Simulation summary

(2×1)-reconstructed Si$_{0.5}$Ge$_{0.5}$(100) surface with each dimer atom capped by a single H, band of the antisymmetric deformation of CH3 bonded to N (the higher in wavenumber of 2 such; 3 modes per cell) at the reacting site after the step Si-H* + Hf(NEtMe)4 → Si-Hf(NEtMe)3* + HNEtMe, 1.2 nm² cell by DFT-PBEsol (remark: not checked against measurements; one random arrangement of the alloy; the product may have lower forms) => infrared intensity (per cell, field normal to the surface) 12 km/mol
α-cristobalite SiO2(101) with 4.9 single silanols per nm², band of the antisymmetric deformation of CH3 bonded to Si (4 modes per cell) at the reacting site after the step O-H* + SiMe3(NC4H8) → O-SiMe2(NC4H8)* + CH4, 1.6 nm² cell by DFT-PBEsol (remark: not checked against measurements; the product may have lower forms) => infrared intensity (per cell, field normal to the surface) 12 km/mol
amorphous InGaZnO$_4$ slab bearing 6.9 OH per square nanometer of surface, band of the C-C stretch of CH3 bonded to C (mixed with the rock of CH3 bonded to C; the 2nd highest in wavenumber of 4 such; one mode per cell) at the reacting site before the step O-SiH2(NHtBu)* + H2O → O-SiH2(OH)* + tBuNH2 (earlier: SiH2(NHtBu)2 binds at O-H and loses NHtBu as tBuNH2), 1.2 nm² cell by DFT-PBEsol (remark: not checked against measurements; one small patch, and a learned potential made the glass; rough, from few k-points) => infrared intensity (per cell, summed over both in-plane directions) 57 km/mol
hydroxylated (001) surface of monoclinic HfO$_2$ with 7.6 bridging OH groups per nm², band of the antisymmetric Hf-O stretch of OH bonded to three Hf (mixed with the antisymmetric Hf-O stretch of OH bonded to two Hf; one mode per cell) at the reacting site after the step O-H* + HfCl4 → O-HfCl3* + HCl, 1.1 nm² cell by r2SCAN+rVV10 (remark: not checked against measurements; the product may have lower forms; less sure, as it couples to atoms that were held) => infrared intensity (per cell, field normal to the surface) 8.7 km/mol
otherwise hydrogen-terminated Si(111) surface, band of the Si-Cl stretch of Cl bonded to Si (one mode per cell) at the reacting site after the step SiHCl3(g) → SiHCl2* + Cl* (at two neighbouring top atoms (bare Si and bare Si)), 1.2 nm² cell by r2SCAN+rVV10 (remark: not checked against measurements; the product may have lower forms) => infrared intensity (per cell, field normal to the surface) 7.6 km/mol
hydroxyl-covered (0001) face of alpha-Al$_2$O$_3$ with 15.3 bridged OH groups/nm², band of the antisymmetric Si-C stretch of CH3 bonded to Si (mixed with the rock of CH3 bonded to Si; one mode per cell) at the reacting site after the step O-H* + SiMe2(NMe2)2 → O-SiMe2(NMe2)* + HNMe2, 1.4 nm² cell by rev-vdW-DF2 (remark: not checked against measurements; the product may have lower forms) => infrared intensity (per cell, field normal to the surface) 1.9 km/mol
β-Si$_3$N$_4$(0001) with 6.0 NH$_2$/nm² and 6.0 NH/nm², band of the bend of NH bonded to Ru and Si (mixed with the bend of CH bonded to two C and Ru; the higher in wavenumber of 2 such; one mode per cell) at the reacting site after the step N-H* + RuCp2 → N-Ru(C5H5)* + CpH, 1.5 nm² cell by rev-vdW-DF2 (remark: not checked against measurements; the product may have lower forms) => infrared intensity (per cell, field normal to the surface) 36 km/mol
Ir(111), with a quarter layer of O in fcc hollows (2×2), band of the symmetric C-H stretch of CH3 bonded to Pt (3 modes per cell) at the reacting site after the step Pt(MeCp)Me3 → C9H15Pt* + H* (Pt(MeCp)Me3 dissociates at a C-H bond of the ring's methyl), 1.0 nm² cell by r2SCAN+rVV10 (remark: not checked against measurements; the product may have lower forms) => infrared intensity (per cell, field normal to the surface) 25 km/mol
bare Mo(110) surface, band of the symmetric C-H stretch of CH3 bonded to N (one mode per cell) at the reacting site after the step NMe2* → NMe* + CH3* (earlier: NMe2 is adsorbed alone), 1.1 nm² cell by rev-vdW-DF2 (remark: not checked against measurements; the product may have lower forms) => infrared intensity (per cell, field normal to the surface) 22 km/mol
TiN(111) with 1 ML O in the next-layer N positions and H on one third of the O, band of the O-H stretch of hydrogen-bonded OH bonded to three Ti (the higher in wavenumber of 2 such; one mode per cell) at the reacting site after the step O-H* + MoO2Cl2 → O-MoO2Cl* + HCl, 0.9 nm² cell by DFT-PBEsol (remark: not checked against measurements; an idealized termination; the product may have lower forms) => infrared intensity (per cell, field normal to the surface) 9.6 km/mol
NH$_2$/H-terminated AlN(10$\bar{1}$0) (one NH$_2$ on each surface Al, one H on each surface N), band of the scissor of NH2 bonded to Hf (2 modes per cell) at the reacting site after the step N-H* + N-Hf(NH2)3* → (N)2Hf(NH2)2* + NH3 (earlier: HfCl4 binds at N-H and loses Cl as HCl, then NH3 replaces the grafted group's Cl with NH2, releasing HCl (three times)), 0.9 nm² cell by DFT-PBEsol (remark: not checked against measurements; the product may have lower forms) => infrared intensity (per cell, field normal to the surface) 33 km/mol
bare Co(0001) surface, band of the symmetric Mo-F stretch of F bonded to Co and Mo (one mode per cell) at the reacting site after the step MoF6 → MoF5* + F*, 0.8 nm² cell by r2SCAN+rVV10 (remark: not checked against measurements; the product may have lower forms) => infrared intensity (per cell, field normal to the surface) 28 km/mol